We ran r²SCAN+rVV10 on a vacuum-separated Hf0.5Zr0.5O2 (010) slab containing 6 cation layers and constructed from the monoclinic structure (space group P21/c) (hafnium planes alternating with zirconium planes, each surface carrying 2 NH in place of 2 O per 27 Å² cell) (remark: not checked against measurements) and found that its out-of-plane distance between metal-ion layers 1 and 2, numbered from each free surface and averaged over the two is 2.276 Å, its out-of-plane distance between metal-ion layers 2 and 3, numbered from each free surface and averaged over the two is 2.643 Å and its out-of-plane distance between metal-ion layers 3 and 4, numbered from each free surface and averaged over the two is 2.588 Å.
We ran DFT (r2SCAN) on a Hf atom (bonded to 5 O at 2.05 to 2.15 Å and 1 F at 2.17 Å; bonded to the added F; 3.0 Å into the orthorhombic Hf0.5Zr0.5O2 from the electrode's outer plane that the polarization points towards) at F on O's site (2.0 Å into the orthorhombic Hf0.5Zr0.5O2 from the electrode's outer plane that the polarization points towards) in a stack of TiN(111)/o-Hf0.5Zr0.5O2/TiN(111) heterostructure with extra O at an areal density of 5.6 nm⁻² (remark: one small model of the interface; the oxide has a head-to-head domain wall) and found that its hafnium net charge from Bader partitioning of the ground-state density is 2.40 e and its electron gain on the core-hole atom in bands within about 1 eV of the Fermi level is 0.59.
When the dissociation of adsorbed HCHO into adsorbed HCO and H on Mo(321) is calculated with rev-vdW-DF2 (remark: this method missed its lab check), the activation barrier relative to the adsorbed reactant is 0.49 eV and the transition-state level on the energy profile, with the gas-phase reactant as zero is -2.03 eV.
We ran PBE0-D3(BJ) on gaseous [Ge(OEt)2]2 and found that its shortest Ge-O bond length (center to ligand) is 1.791 Å, its maximum Ge-O distance between the central atom and its ligands is 2.009 Å, its partial charge on the central Ge from IAO population analysis is 0.79 e, its net Bader charge on the Ge center is 1.33 e and its through-space distance between the two central atoms is 3.173 Å.